crystal	symmetry	system	functional	remark	lattice thermal conductivity at 300 K (perpendicular to c) [W/(m K)]	lattice thermal conductivity at 300 K (along c) [W/(m K)]
ZnInGaO4	R3m	Mg_Zn, ordered structure, neutral charge state, defect concentration 1×10²⁰ cm⁻³	r²SCAN + T-matrix and Boltzmann transport	this method missed its lab check; the real, disordered material conducts heat much less well	25.5	19.1